Compound; Space group; System; Functional; Remark; Result
rutile GeO2; P42/mnm; Al on Ge's site next to Al on Ge's site, charge -1, spin 1/2, about Cs symmetry, nucleus: O with 1 Ge at 1.97 Å and 2 Al at 1.97 to 2.01 Å, with the most spin; r2SCAN on HSE06 geometries; -; "quadrupole coupling eQVzz/h of ¹⁷O -6.73 MHz; net spin on the atom (in its Voronoi cell) 0.575 electrons"
silicon nitride Si-N scission by HF2⁻ with NH4⁺ (aqueous, cluster model Si(NHSiH3)(NH2)2-NH2); -; associative mechanism, not the lowest pathway located, 3 additional explicit waters, preformed etchant complex at 1 mol/L; ωB97M-V/SMD//B3LYP-D4; "this method missed its lab check; ωB97M-V's Si-N barriers are far below those from measured etch rates"; Gibbs energy barrier at 25 °C (largest rise from the reactants or any minimum reached first) 25.2 kJ/mol